{"formula": "HfO2(-111) (monoclinic, hydroxylated, terminal OH 2.3/nm², bridging OH 2.3/nm²)", "case": "band of the bend of OH bonded to Hf (one mode per cell) at the reacting site before the step O-H* + ZnEt2 → O-ZnEt* + C2H6, 1.3 nm² supercell", "xc": "rev-vdW-DF2", "remark": "not checked against measurements", "IIR per cell (E ⊥ surface) [km/mol]": 24}